{"formula": "SrPtS", "sg": "Cmc2₁", "xc": "r2SCAN meta-GGA", "mass per unit volume [g/cm^3]": 7.07, "energy relative to competing phases [meV atom⁻¹]": 277, "cohesive energy [eV per atom]": 4.84}
{"formula": "BaCdC₈", "sg": "Pmmm", "xc": "r2SCAN meta-GGA", "mass per unit volume [g/cm^3]": 4.57, "cohesive energy [eV per atom]": 6.42, "DOS(EF) [per eV per atom]": 0.239}